Computed values

When SnCl4 adsorbed on OH-terminated amorphous SiO<sub>2</sub> (4.1 OH nm⁻²) (1.45 nm² supercell) is calculated with transition-state theory on rev-vdW-DF2//r2SCAN+rVV10 (remark: not checked against measurements; one patch of a glass that a learned potential made; the slab has a lower form), the Arrhenius activation energy of molecular desorption (250 °C) is 0.49 eV, the log10 of the rate constant of molecular desorption in s⁻¹ (150 °C) is 10.3, the log10 of the rate constant of molecular desorption in s⁻¹ (250 °C) is 11.5, the log10 of the rate constant of molecular desorption in s⁻¹ (350 °C) is 12.2 and the log10 of the rate constant of molecular desorption in s⁻¹ (450 °C) is 12.7.